DFT results

Formula; Space group; Case; Functional; Remark; Result
zincblende gallium antimonide; F4̄3m, cubic; V(Sb)× center, 32-atom host supercell, Ga-rich regime; PBEsol; doubtful; formation energy 2.44 eV
Al2 N1 P1; R3m, rhombohedral; -; MACE-MPA-0 (machine-learned potential); -; "shear modulus (Hill average) 53.11 GPa; Young's modulus (Hill average) 137.8 GPa; elastic constant C11 174.6 GPa; elastic constant C12 76.63 GPa; elastic constant C13 67.11 GPa; elastic constant C33 262.1 GPa"
Au1 Ca4 In1 N2; Amm2, orthorhombic; -; PBEsol; -; volume 20.4 Å³ per atom
CuAu-type InGaAs₂; -; Ga(As)× center, biaxially strained by +1.5% in the (001) plane, supercell of 32 atoms, pure-element chemical potentials; PBE+D3(BJ); doubtful: it includes the strain energy of another functional's geometry; formation energy 1.87 eV
indium phosphide; -; thin (110)-oriented layer, ~10 Å thick, outermost P replaced by N; PBEsol; -; "mean distance to the nearest neighbour 2.326 Å; height between the outermost atoms 7.439 Å; distance from a replaced site to the nearest atom of the rest of the film 2.143 Å"
Ge4 N4 O1 S1; Cm, monoclinic; -; PBE0; -; "calculated widest gap near the Fermi level 4.878 eV; calculated gap between filled and empty levels 4.878 eV"
hafnium silicate; I4₁/amd, tetragonal; (110) face, 7.0 Å slab; LDA; -; ionization potential 8.04 eV
Hf2Si; I4/mcm; (101) surface, 14.0 Å film; PBEsol; -; work function 3.54 eV
ferroelectric sodium nitrite; -; (100) face, 7.1 Å slab; PBEsol; -; surface energy 0.18 J/m²
In1 Lu1 O3; C2/m, monoclinic; (100) face, 11.7 Å slab; PBE; -; "mean distance to the nearest neighbour 2.156 Å; distance between the film's outermost nuclei 10.20 Å; shortest distance between two atoms 2.087 Å"
Ga3 In1 S4; P3m1, trigonal; As(S) center (site 2 of 4), 1 out of 16; rev-vdW-DF2; doubtful: the moment doesn't fit the electron count, so bands are partly filled on this k-mesh; "net spin moment of the cell 0.556 μB; largest spin moment on one atom 0.061 μB"
Hf1 N2 Zr1; P6̄m2, hexagonal; Hᵢ× center, supercell size: 36 atoms; PBE; -; largest shift of a host atom 0.051 Å